DFT results

HSE06 ΔSCF on r2SCAN+rVV10 geometries gives a C atom (in a molecule with no bond to the surface; bonded to 3 H and N; one of 6 alike) of intact adsorbed ZrCp(NMe2)3 on (101) face of alpha-cristobalite SiO2 carrying 4.9 hydroxyls per square nanometre as single silanols (coverage 0.61 per nm²) (remark: its lab check passed, but had no case like this; at best metastable, as a reacted form is lower) a core-level C 1s binding energy (from the vacuum level of the adsorbate-free surface, calibrated to one measured line) of 290.89 eV.
PBEsol gives (Ca, Ge)-codoped w-GaN with Ca on 4.17% and Ge on 4.17% of cation sites (stress-free, one quasi-random Ga44Ca2Ge2N48 cell) (remark: not checked against measurements) a static permittivity perpendicular to c (at fixed strain) of 10.34 and a static permittivity along c (at fixed strain) of 11.41.
ωB97M-V//ωB97X-D3(BJ) gives the gas-phase dissociative electron attachment e⁻ + MgPhCl → MgCl⁻ + Ph (remark: not checked against measurements) a thermochemical threshold energy at 0 K of 1.55 eV.
transition-state theory on r2SCAN+rVV10 with PBEsol's prefactor gives one Bi adatom at the A step of Ti(0001), the step with a square microfacet (remark: this method missed its lab check on barriers) a rate per path of descending the step by a hop (25 °C) of 2.1e-05 s⁻¹, a rate per path of descending the step by a hop (100 °C) of 0.053 s⁻¹, a rate per path of descending the step by a hop (250 °C) of 390 s⁻¹ and a rate per path of descending the step by a hop (400 °C) of 55000 s⁻¹.